crystal  space group  theory  remark  ΔH_mix relative to KAgCdSe2 (P2/c) and KAgCdS2 (P2/c) [meV/atom]
Cd2Ag2K2Se3S  P1  DFT-PBEsol  doubtful: the cell and its end members may not have kept one structure  1.031